formula & symmetry & case & experiment & method & remark & defect formation energy [eV] \\
\hline
AuCu3-type LuGa3 & - & Ga_Lu^{0} defect, 32-atom cell, Ga-rich growth conditions & - & PBE & doubtful: it includes the strain energy of another functional's geometry & 0.95 \\
tungsten molybdenum silicide W2MoSi6 & No. 69 & C_i^{0} defect, 27 atoms per supercell, pure elements as reference & - & BLYP & doubtful: it includes the strain energy of another functional's geometry & 4.52 \\
hafnium tantalum niobium nitride HfTa2Nb3N6 & No. 6 & Nb_Ta^{0} defect (site 2 of 2), 24 atoms per supercell, pure elements as reference & - & r2SCAN & doubtful: it includes the strain energy of another functional's geometry & -0.19 \\
ZrMoN2 & P-6 & neutral Zr vacancy (3-fold site), 36-atom cell, from the pure elements & - & r2SCAN & doubtful: it includes the strain energy of another functional's geometry & 4.70 \\
ordered PtS0.8Se1.2 & No. 1 & V_Pt^{0} defect (site 2 of 5), 30 atoms per supercell, pure elements as reference & - & optB88-vdW & doubtful: it includes the strain energy of another functional's geometry & 2.65 \\
platinum digermanide & No. 58 & Pt_i^{0} defect, 24-atom cell, Pt-rich growth conditions & - & r2SCAN & - & 1.03 \\
In3P2As & No. 156 & In_P^{0} defect (site 2 of 2), 24 atoms per supercell, pure elements as reference & - & r2SCAN & doubtful & 2.36 \\
Ge2Si3 & R3m & neutral Ge vacancy (site 1 of 4), 40-atom cell, Ge-rich & - & r2SCAN & doubtful: it includes the strain energy of another functional's geometry & 3.83 \\
zinc-blende gallium(III) antimonide & No. 216 & V_Sb^{0} defect, 32-atom cell, Sb-rich growth conditions & - & PBEsol & doubtful & 2.63 \\
tantalum niobium nitride Ta2NbN3 & No. 187 & Nb_Ta^{0} defect, 24 atoms per supercell, pure elements as reference & - & SevenNet-0 (machine-learned potential) & - & 0.04 \\
W-Pt-Al compound WPt6Al6 & No. 8 & V_Al^{0} defect (site 2 of 4), 26 atoms per supercell, pure elements as reference & - & PBEsol & - & 2.69 \\
SnSi3Ge4 & P-43m & neutral Ge vacancy, 32-atom cell, from the pure elements & - & PBEsol & doubtful: it includes the strain energy of another functional's geometry & 1.68 \\
ordered Cd0.5Hg0.25Zn0.25S & No. 156 & Hg_Cd^{0} defect (site 2 of 2), 32 atoms per supercell, pure elements as reference & - & RPBE & - & 0.51 \\
cadmium monoxide & No. 225 & V_Cd^{0} defect, 32-atom cell, Cd-rich growth conditions & - & PBE & doubtful: it includes the strain energy of another functional's geometry & 3.52 \\
alpha-PbO2-type tin(IV) oxide & No. 60 & Sn_i^{0} defect, 48-atom cell, O-rich growth conditions & - & PBEsol & - & 11.19 \\
simple cubic germanium & - & B_i^{0} defect, 32 atoms per supercell, pure elements as reference & - & PBE & doubtful: it includes the strain energy of another functional's geometry & 2.05 \\
Sc2Pt3Si2 & Pbam & neutral Pt-on-Si antisite, 28-atom cell, from the pure elements & - & PBE & - & 1.87 \\
Si4Ge3Sn & Pmm2 & neutral Ge vacancy (next to 2 Ge and 2 Sn), 32-atom cell, from the pure elements & - & LAK & doubtful: it includes the strain energy of another functional's geometry & 1.74 \\
ordered W0.5Mo0.5S0.5Se1.5 & No. 156 & V_Se^{0} defect (site 1 of 3), 24 atoms per supercell, pure elements as reference & - & PBE+D3(BJ) & - & 3.08 \\
ordered Sn0.5Ge0.1Si0.4 & No. 8 & V_Si^{0} defect (next to 3 Ge and 1 Sn), 30 atoms per supercell, pure elements as reference & - & PBEsol & - & -0.57 \\
ordered Al0.75In0.25Sb & No. 215 & H_i^{0} defect, 32 atoms per supercell, pure elements as reference & - & revPBE+D3 & doubtful: it includes the strain energy of another functional's geometry & 1.30 \\
CSi7 & No. 38 & V_Si^{0} defect (site 2 of 5), 32-atom cell, C-rich growth conditions & - & PBEsol & - & 1.33 \\
Zr6CN5 & No. 10 & N_i^{0} defect, 24 atoms per supercell, pure elements as reference & - & PET-OMat-S (machine-learned potential) & - & 2.68 \\
ordered In1.5Ga0.5O3 & No. 146 & V_O^{0} defect (site 2 of 2), 40 atoms per supercell, pure elements as reference & - & PBEsol & - & 4.06 \\
nickel diantimonide & No. 58 & V_Sb^{0} defect, 24-atom cell, Ni-rich growth conditions & - & r2SCAN & - & 1.61 \\
Ti2CN & No. 123 & V_C^{0} defect, 32 atoms per supercell, pure elements as reference & - & PBE & - & 0.72 \\
hafnium tungsten oxide HfWO5 & No. 6 & V_O^{0} defect (site 5 of 5), 28 atoms per supercell, pure elements as reference & - & PBEsol & - & 3.86 \\
Zr2Ti2CN3 & No. 160 & Zr_Ti^{0} defect (next to 3 C and 3 N), 32 atoms per supercell, pure elements as reference & - & SevenNet-l3i5 (machine-learned potential) & - & 0.22 \\
ordered SnMoS3.5Se0.5 & No. 6 & Se_Mo^{0} defect (next to 6 S), 24 atoms per supercell, pure elements as reference & - & PBE+D3(BJ) & - & 3.41 \\
Th-Pt compound ThPt2 & No. 227 & Th_Pt^{0} defect, 24-atom cell, Pt-rich growth conditions & - & PET-MAD-S 1.6 (machine-learned potential) & - & 6.23 \\
metallic silver & No. 225 & V_Ag^{0} defect, 27 atoms per supercell, pure elements as reference & Ag (Fm-3m): vacancy formation energy = 1.09 eV (single vacancy, bulk and X-ray expansion) & PBEsol & - & 1.08 \\
ordered Sn0.5Ge0.5O2 & No. 65 & V_Sn^{0} defect, 24 atoms per supercell, pure elements as reference & - & PBEsol+D3(BJ) & doubtful: it includes the strain energy of another functional's geometry & 11.80 \\